When Pm-3m AuZn(100) on a P4mm BaTiO3(100) substrate is calculated with r²SCAN+rVV10, the shortest distance across is 2.02 Å and the interface dipole is -0.0413 eV.

We ran r²SCAN+rVV10 on Pnnm PtGe2(010) on P63/mmc InGaO3(11-20) and found that its shortest distance across is 1.86 Å and its interface dipole is 0.842 eV.

When C2/c Ta6S(10-1) on a P-1 HfZrO4(001) [baddeleyite (001)] substrate is calculated with r²SCAN+rVV10, the shortest distance across is 1.98 Å and the interface dipole is -0.261 eV.

When Fm-3m Ag(100) on a R-3m Ba2PCl(10-14) substrate is calculated with r²SCAN+rVV10, the shortest distance across is 2.71 Å and the interface dipole is 2.03 eV.

When P6/mmm ScB2(0001) on a F-43m InP(111)B substrate is calculated with r²SCAN+rVV10, the shortest distance across is 2.54 Å and the interface dipole is -1.31 eV.

We ran r²SCAN+rVV10 on P63/mmc Mg(0001) on an I4/mmm La2O2Te(103) substrate and found that its shortest distance across is 2.05 Å and its interface dipole is 1.08 eV.

We ran r²SCAN+rVV10 on Fm-3m Cu(111) on a P-3m1 BaMg2Bi2(0001) substrate and found that its shortest distance across is 2.62 Å and its interface dipole is 1.89 eV.

When Cmcm Pd3S(001) on a Fm-3m Cu(111) substrate, fit 3 is calculated with r²SCAN+rVV10, the shortest distance across is 2.31 Å.

We ran r²SCAN+rVV10 on Pm-3m ScAl3(100) on C2/c LaNbO4(010) and found that its shortest distance across is 2.05 Å and its interface dipole is 0.587 eV.

We ran r²SCAN+rVV10 on P63/mmc Ti3Al(20-21) on a Pnnm FeAs2(010) substrate and found that its shortest distance across is 2.40 Å and its interface dipole is -0.736 eV.

When Fm-3m Co2FeGa(100) on Pa-3 PtP2(100) is calculated with r²SCAN+rVV10, the shortest distance across is 2.12 Å and the interface dipole is -0.990 eV.

We ran r²SCAN+rVV10 on I-42d AgInSe2(110) on a P41212 SiO2(100) substrate and found that its shortest distance across is 2.06 Å.

When P4/mmm FePt(101) on R-3c LaAlO3(0001), fit 2 is calculated with r²SCAN+rVV10, the shortest distance across is 1.94 Å and the interface dipole is 1.87 eV.

We ran r²SCAN+rVV10 on Fm-3m ZrN(100) on a Fm-3m LiI(100) substrate and found that its shortest distance across is 2.02 Å and its interface dipole is -0.0994 eV.

When Fm-3m Au(111) on F-43m TbNiSb(110) is calculated with r²SCAN+rVV10, the shortest distance across is 2.61 Å and the interface dipole is 1.55 eV.

When P63/mmc Nd(0001) on an I4/mmm CaO2(001) substrate is calculated with r²SCAN+rVV10, the shortest distance across is 2.19 Å and the interface dipole is 0.579 eV.